Computed values

monoclinic SrTaO2N (Cc, No. 9) by r2SCAN (remark: signs depend on the cell's orientation) -> ionic contribution to the clamped EO tensor element r33 35.1 pm/V, ionic contribution to the clamped EO tensor element r11 -29.1 pm/V, ionic contribution to the clamped EO tensor element r31 -28.1 pm/V, ionic contribution to the clamped EO tensor element r51 25.2 pm/V, ionic contribution to the clamped EO tensor element r13 20.0 pm/V, ionic contribution to the clamped EO tensor element r21 -18.9 pm/V
MgNb2B6 (P6/mmm) by r2SCAN -> T_c (μ* = 0.10) 0.26 K, T_c (μ* = 0.16) 0.00 K